r2SCAN+SOC run on BaBrClH (Pm, no. 6) finished: average volume per atom = 27.2 Å^3/atom
PET-OMAD-S (machine-learned potential) run on AgScTe2 (P-3m1, no. 164) finished: B0 = 58 GPa
PET-OMAD-S (machine-learned potential) run on Ag2CaS3SeSi (P1, no. 1) (remark: without LO-TO splitting) finished: highest phonon wavenumber at q = 0 (without LO–TO splitting) = 500 cm-1
HSE06 run on AuBa2Mg (P4/mmm, no. 123) finished: computed electronic band gap = 0.00 eV
r²SCAN run on CoB (Pnma), +1.5% biaxial strain in the (010) plane finished: frequency of the lowest Γ-point optical mode (negative values denote imaginary frequencies) = 189.7 cm-1
LDA run on AgCrNi2 (P4/mmm, no. 123) (remark: doubtful: it includes the strain energy of another functional's geometry) finished: ΔHf = 0.15 eV per atom
r²SCAN run on HfZr2VN4 (Pmmm) finished: magnetic moment = 0.27 μ_B/atom
PBEsol run on Zr3Nb3Ir2 (Pmm2) finished: B0 = 192 GPa
PBEsol+DMFT run on MnFe2ZnN (P4/mmm), -1% biaxial strain in the (110) plane finished: computed electronic band gap = 0.00 eV
PBEsol run on B2Ir3Sr (P6/mmm, no. 191) finished: average volume per atom = 13.5 Å^3/atom
PBEsol run on BCoPtY2 (P4/mmm, no. 123), ε_biax = +3% in the (110) plane, all other strains zero finished: frequency of the lowest Γ-point optical mode (negative values denote imaginary frequencies) = -28.39 cm-1
PET-OMat-S (machine-learned potential) run on Y2AuGe (Amm2), on the lattice of Y2PdGe (remark: without LO-TO splitting) finished: highest phonon wavenumber at q = 0 (without LO–TO splitting) = 193 cm-1
HSE06 run on Sc3Pd2Zn3 (P-62m) finished: computed electronic band gap = 0.00 eV
HSE06 run on CuF6MgNa (P312, no. 149) finished: average volume per atom = 12.6 Å^3/atom
DD-r2SCANH run on Ga2O6Sr3 (I4/mmm, no. 139) finished: computed lowest direct bandgap = 4.746 eV
HISS run on Ag2K2SeTe (P-6m2, no. 187) finished: average volume per atom = 30.1 Å^3/atom
r²SCAN run on In5As2Sb3 (R3m), -0.75% biaxial strain in the (11-20) plane finished: average volume per atom = 32.2 Å^3/atom
PBEsol run on CuGaLa2Sb (P4/mmm, no. 123) finished: electronic DOS in a window of about ±0.2 eV centered on the Fermi energy = 0.696 states/eV per atom, arithmetic mean of the Voigt and Reuss shear moduli = 19.35 GPa, aggregate Young's modulus Y (VRH) = 52.36 GPa, elastic constant C11 = 82.01 GPa, elastic constant C12 = 50.83 GPa, elastic constant C13 = 25.53 GPa
PBEsol run on alpha-CdSO4 (Pmn21) finished: B0 = 62 GPa
LDA run on AgCdCuS2Se2Sn (P1, no. 1) finished: alloy formation enthalpy from the I-4 parent compounds AgCuCdSnSe4 and AgCuCdSnS4 = 0.816 meV/atom
r²SCAN run on Mg5S3SeTe (Imm2), at 0.5 GPa finished: longest Te bond length in the first coordination shell = 2.728 Å, relative volume variation = -0.940 %
HSE06 run on CsMnSe2 (I-4m2, no. 119) finished: magnetic moment = 1.00 μ_B/atom
HSE06 run on In2SnSrZn (I4mm, no. 107) finished: computed electronic band gap = 0.00 eV
PET-MAD-S 1.6 (machine-learned potential) run on AlCaZn (F-43m, no. 216) finished: elastic constant C11 = 66.46 GPa, elastic constant C12 = 24.25 GPa, elastic constant C44 = -1.19 GPa
rSCAN run on CsNaPRb (P6_3mc, no. 186) finished: ΔHf = -0.31 eV per atom
rVV10 run on As2BiScSe4Te2 (Cm, no. 8) finished: me* = 0.24 m_0
PET-OMat-S (machine-learned potential) run on HfPt6Ga (P4/mmm) finished: frequency of the lowest Γ-point optical mode (negative values denote imaginary frequencies) = 65.76 cm-1
HSE06 run on GaInS2 (R-3m, no. 166) finished: computed lowest direct bandgap = 1.555 eV
PET-OMat-S (machine-learned potential) run on Heusler AlCo2Nb (remark: without LO-TO splitting) finished: highest phonon wavenumber at q = 0 (without LO–TO splitting) = 305 cm-1
PBEsol run on AgHf2NZr (P4/mmm, no. 123) (remark: without LO-TO splitting) finished: highest phonon wavenumber at q = 0 (without LO–TO splitting) = 600 cm-1
LDA run on AsKLi2S4 (I-42m, no. 121) finished: θD^el = 317.5 K
PET-MAD-S 1.6 (machine-learned potential) run on TaW2MoP4 (Amm2) (remark: without LO-TO splitting) finished: highest phonon wavenumber at q = 0 (without LO–TO splitting) = 444 cm-1